{"compound": "amorphous mixed oxide of indium, gallium and zinc in the atomic proportions 1:3:6", "system": "O atom (bonded to 2 Ga and 2 Zn; 3.50 Å from the defect) at an O vacancy with one H 2.9 Å away (charge -1; as H on metal; the missing O was bonded to 1 Ga and 3 Zn; the metals nearest to the vacant site are Zn at 1.7 Å, Ga at 1.7 Å, Zn at 1.7 Å, Zn at 2.6 Å and Zn at 2.9 Å)", "method": "DFT-r2SCAN", "remark": "such values missed their lab check; a learned potential made the glass; metals trap two of the electrons, and in HSE06 such forms are almost never as stable as charge +1", "quadrupole coupling C_Q of ¹⁷O [MHz]": 1.84, "field-gradient asymmetry η": 0.28}
{"compound": "amorphous mixed oxide of indium, gallium and zinc in the atomic proportions 1:1:2", "system": "O atom (bonded to 1 In and 2 Ga at 1.81 to 2.19 Å), quenched structure 8, no defects", "method": "DFT-r2SCAN", "remark": "such values missed their lab check; a learned potential made the glass", "quadrupole coupling C_Q of ¹⁷O [MHz]": 5.64, "field-gradient asymmetry η": 0.47}
{"compound": "amorphous mixed oxide of indium, gallium and zinc in the atomic proportions 3:2:1", "system": "O atom (bonded to 2 In and 2 Ga; 3.94 Å from the defect) at an O vacancy (charge +2; the missing O was bonded to 1 In and 2 Ga; nearest metals In at 1.9 Å, Ga at 2.2 Å, Ga at 2.7 Å, Ga at 3.4 Å and Ga at 3.5 Å)", "method": "HSE06 on r2SCAN geometries", "remark": "such values missed their lab check; a learned potential made the glass; includes a lasting rearrangement of the glass", "quadrupole coupling C_Q of ¹⁷O [MHz]": 3.39}
{"compound": "Ga-Zn-O in the amorphous phase (Ga:Zn at. ratio 2:1)", "system": "O atom (bonded to 1 Ga and 2 Zn; to 1 Ga and 3 Zn without the defect; 2.80 Å from the defect) at an O vacancy holding one H (charge -1; as H on metal; the missing O was bonded to 2 Ga and 1 Zn; nearest metals Zn at 1.8 Å, Ga at 1.8 Å, Ga at 2.4 Å, Ga at 3.0 Å and Ga at 3.2 Å)", "method": "DFT-r2SCAN", "remark": "such values missed their lab check; a learned potential made the glass; it may ionize in a larger cell; metals trap two of the electrons", "quadrupole coupling C_Q of ¹⁷O [MHz]": 4.09, "field-gradient asymmetry η": 0.20}
{"compound": "am-In2O3", "system": "O atom (bonded to 4 In; 3.01 Å from the defect) at an O vacancy (charge 0; the missing O was bonded to 4 In; nearest metals In at 1.7 Å, In at 2.2 Å, In at 2.3 Å, In at 2.6 Å and In at 3.8 Å)", "method": "DFT-r2SCAN", "remark": "such values missed their lab check; a learned potential made the glass; it may ionize in a larger cell; includes a lasting rearrangement of the glass", "quadrupole coupling C_Q of ¹⁷O [MHz]": 2.18, "field-gradient asymmetry η": 0.47}
{"compound": "In-Ga-O in the amorphous phase (In:Ga at. ratio 1:5)", "system": "O atom (bonded to 1 In and 2 Ga at 1.84 to 2.23 Å), quenched structure 8, no defects", "method": "HSE06 on r2SCAN geometries", "remark": "such values missed their lab check; a learned potential made the glass", "quadrupole coupling C_Q of ¹⁷O [MHz]": 6.56}
{"compound": "amorphous In-Ga-Zn oxide (In:Ga:Zn = 2:1:2)", "system": "O atom (bonded to 2 In and 2 Zn at 1.94 to 2.15 Å), defect-free, quenched sample 5", "method": "DFT-r2SCAN", "remark": "such values missed their lab check; a learned potential made the glass", "quadrupole coupling C_Q of ¹⁷O [MHz]": -1.57, "field-gradient asymmetry η": 0.54}
{"compound": "amorphous In-Ga-Zn oxide (In:Ga:Zn = 1:3:2)", "system": "O atom (bonded to 3 Ga; to 3 Ga and 1 Zn without the defect; 2.28 Å from the defect) at an O vacancy (charge 0; the missing O was bonded to 1 In, 2 Ga and 1 Zn; nearest metals In at 1.6 Å, Ga at 2.0 Å, Zn at 2.1 Å, Ga at 2.2 Å and Zn at 3.6 Å)", "method": "LAK on r2SCAN geometries", "remark": "such values missed their lab check; a learned potential made the glass", "quadrupole coupling C_Q of ¹⁷O [MHz]": 3.64}
{"compound": "amorphous In-Ga-Zn oxide (In:Ga:Zn = 1:4:1)", "system": "O atom (bonded to 1 In, 1 Ga and 1 Zn; 3.52 Å from the defect) at interstitial H (charge +1; as a hydroxyl; nearest metals Ga at 2.4 Å, In at 2.7 Å, Ga at 3.0 Å, Zn at 3.1 Å and Ga at 3.4 Å)", "method": "HSE06 on r2SCAN geometries", "remark": "such values missed their lab check; a learned potential made the glass", "quadrupole coupling C_Q of ¹⁷O [MHz]": 5.44}
{"compound": "Ga-Zn-O in the amorphous phase (Ga:Zn at. ratio 1:2)", "system": "O atom (bonded to 2 Ga and 1 Zn; 2.91 Å from the defect) at interstitial H (charge +1; as a hydroxyl; nearest metals Zn at 2.3 Å, Zn at 2.5 Å, Ga at 2.6 Å, Zn at 2.8 Å and Ga at 2.9 Å)", "method": "LAK on r2SCAN geometries", "remark": "such values missed their lab check; a learned potential made the glass; includes a lasting rearrangement of the glass", "quadrupole coupling C_Q of ¹⁷O [MHz]": 4.42}
{"compound": "amorphous mixed oxide of indium, gallium and zinc in the atomic proportions 3:1:2", "system": "O atom (bonded to 2 In, 1 Ga and 1 Zn; 3.16 Å from the defect) at an O vacancy with one H 2.0 Å away (charge -1; as H on metal; the missing O was bonded to 3 In; the metals nearest to the vacant site are In at 1.7 Å, In at 1.7 Å, In at 2.2 Å, Ga at 3.6 Å and Ga at 3.6 Å)", "method": "LAK on r2SCAN geometries", "remark": "such values missed their lab check; a learned potential made the glass; metals trap two of the electrons, and in HSE06 such forms are almost never as stable as charge +1", "quadrupole coupling C_Q of ¹⁷O [MHz]": 4.18}
{"compound": "In-Zn-O in the amorphous phase (In:Zn at. ratio 2:1)", "system": "O atom (neighbours In at 2.10 Å (which has 5 O), In at 2.13 Å (5 O), In at 2.20 Å (5 O); 2.62 Å from the defect) at an O vacancy holding one H (charge +1; as H on metal; the missing O was bonded to 4 In; nearest metals In at 2.1 Å, In at 2.2 Å, In at 2.4 Å, In at 2.8 Å and Zn at 3.7 Å)", "method": "HSE06 on r2SCAN geometries", "remark": "such values missed their lab check; a learned potential made the glass; the structure isn't a minimum in HSE06", "quadrupole coupling C_Q of ¹⁷O [MHz]": 4.66, "field-gradient asymmetry η": 0.43}
{"compound": "amorphous mixed oxide of indium, gallium and zinc in the atomic proportions 2:3:1", "system": "O atom (bonded to 2 In and 2 Ga; 3.75 Å from the defect) at an O vacancy holding one H (charge -1; as H on metal; the missing O was bonded to 1 In and 2 Ga; nearest metals In at 1.8 Å, Ga at 1.8 Å, Ga at 2.4 Å, Zn at 2.8 Å and In at 2.9 Å)", "method": "HSE06 on r2SCAN geometries", "remark": "such values missed their lab check; a learned potential made the glass; metals trap two of the electrons, and in HSE06 such forms are almost never as stable as charge +1", "quadrupole coupling C_Q of ¹⁷O [MHz]": 3.98}
{"compound": "In-Ga-O in the amorphous phase (In:Ga at. ratio 3:1)", "system": "O atom (bonded to 1 In and 2 Ga; 3.83 Å from the defect) at interstitial H (charge -1; as a hydroxyl; nearest metals In at 2.5 Å, In at 2.6 Å, In at 2.8 Å, In at 3.0 Å and In at 3.3 Å)", "method": "HSE06 on r2SCAN geometries", "remark": "such values missed their lab check; a learned potential made the glass; it may ionize in a larger cell; metals trap two of the electrons, and in HSE06 such forms are almost never as stable as charge +1", "quadrupole coupling C_Q of ¹⁷O [MHz]": 5.35}
{"compound": "Ga-Zn-O in the amorphous phase (Ga:Zn at. ratio 1:5)", "system": "O atom (bonded to 1 Ga and 3 Zn; 2.65 Å from the defect) at an O vacancy holding one H (charge +1; as H on metal; the missing O was bonded to 2 Ga and 1 Zn; nearest metals Ga at 1.9 Å, Ga at 2.0 Å, Zn at 2.6 Å, Zn at 3.0 Å and Zn at 3.4 Å)", "method": "LAK on r2SCAN geometries", "remark": "such values missed their lab check; a learned potential made the glass", "quadrupole coupling C_Q of ¹⁷O [MHz]": -1.37}
{"compound": "In-Ga-O in the amorphous phase (In:Ga at. ratio 2:1)", "system": "O atom (bonded to 3 In and 1 Ga at 1.82 to 2.40 Å), quenched structure 3, no defects", "method": "HSE06 on r2SCAN geometries", "remark": "such values missed their lab check; a learned potential made the glass", "quadrupole coupling C_Q of ¹⁷O [MHz]": -1.47}
{"compound": "amorphous mixed oxide of indium, gallium and zinc in the atomic proportions 1:1:4", "system": "O atom (bonded to 4 Zn at 1.93 to 1.99 Å), quenched structure 6, no defects", "method": "HSE06 on r2SCAN geometries", "remark": "such values missed their lab check; a learned potential made the glass", "quadrupole coupling C_Q of ¹⁷O [MHz]": 1.18}
{"compound": "amorphous mixed oxide of indium, gallium and zinc in the atomic proportions 5:1:6", "system": "O atom (bonded to 1 In and 3 Zn; 3.98 Å from the defect) at an O vacancy holding two H (charge +2; as one H on metal and a hydroxyl; the missing O was bonded to 1 In and 2 Zn; nearest metals Zn at 1.9 Å, Zn at 2.0 Å, In at 2.2 Å, Zn at 2.7 Å and Zn at 3.1 Å)", "method": "HSE06 on r2SCAN geometries", "remark": "such values missed their lab check; a learned potential made the glass", "quadrupole coupling C_Q of ¹⁷O [MHz]": -1.57}
{"compound": "amorphous In-Ga-Zn oxide (In:Ga:Zn = 1:2:1)", "system": "O atom (bonded to 3 Ga; 2.61 Å from the defect) at interstitial H (charge -1; as a hydroxyl; nearest metals In at 2.7 Å, In at 2.9 Å, Ga at 3.1 Å, Ga at 3.2 Å and In at 3.2 Å)", "method": "LAK on r2SCAN geometries", "remark": "such values missed their lab check; a learned potential made the glass; metals trap two of the electrons, and in HSE06 such forms are almost never as stable as charge +1; includes a lasting rearrangement of the glass", "quadrupole coupling C_Q of ¹⁷O [MHz]": 5.10}
{"compound": "amorphous In-Ga oxide (In:Ga = 1:2)", "system": "O atom (bonded to 1 In and 2 Ga; 3.87 Å from the defect) at interstitial H (charge +1; as a hydroxyl; nearest metals Ga at 2.5 Å, Ga at 2.6 Å, Ga at 2.8 Å, Ga at 2.9 Å and In at 3.1 Å)", "method": "DFT-r2SCAN", "remark": "such values missed their lab check; a learned potential made the glass; includes a lasting rearrangement of the glass", "quadrupole coupling C_Q of ¹⁷O [MHz]": 3.89, "field-gradient asymmetry η": 0.77}
{"compound": "am-Ga2O3", "system": "O atom (bonded to 3 Ga; 2.58 Å from the defect) at an O vacancy (charge +2; the missing O was bonded to 3 Ga; nearest metals Ga at 1.6 Å, Ga at 2.1 Å, Ga at 2.2 Å, Ga at 3.1 Å and Ga at 3.3 Å)", "method": "HSE06 on r2SCAN geometries", "remark": "such values missed their lab check; a learned potential made the glass; includes a lasting rearrangement of the glass", "quadrupole coupling C_Q of ¹⁷O [MHz]": 5.42}
{"compound": "amorphous mixed oxide of indium, gallium and zinc in the atomic proportions 4:1:1", "system": "O atom (bonded to 2 In, 1 Ga and 1 Zn; 3.05 Å from the defect) at an O vacancy (charge +2; the missing O was bonded to 4 In; nearest metals In at 2.0 Å, In at 2.6 Å, In at 2.6 Å, In at 2.7 Å and In at 3.6 Å)", "method": "LAK on r2SCAN geometries", "remark": "such values missed their lab check; a learned potential made the glass; includes a lasting rearrangement of the glass", "quadrupole coupling C_Q of ¹⁷O [MHz]": 2.81}
{"compound": "In-Zn-O in the amorphous phase (In:Zn at. ratio 5:1)", "system": "O atom (bonded to 3 In at 2.05 to 2.10 Å), quenched structure 7, no defects", "method": "HSE06 on r2SCAN geometries", "remark": "such values missed their lab check; a learned potential made the glass", "quadrupole coupling C_Q of ¹⁷O [MHz]": 4.73}
{"compound": "amorphous mixed oxide of indium, gallium and zinc in the atomic proportions 2:1:3", "system": "O atom (bonded to 2 Ga and 1 Zn; 3.91 Å from the defect) at interstitial H (charge -1; as H on metal; nearest metals Zn at 1.6 Å, Zn at 1.7 Å, Zn at 2.8 Å, Zn at 2.8 Å and Ga at 3.0 Å)", "method": "HSE06 on r2SCAN geometries", "remark": "such values missed their lab check; a learned potential made the glass; usually not the lowest form at this charge; the sign means little, as η is near 1", "quadrupole coupling C_Q of ¹⁷O [MHz]": -4.75}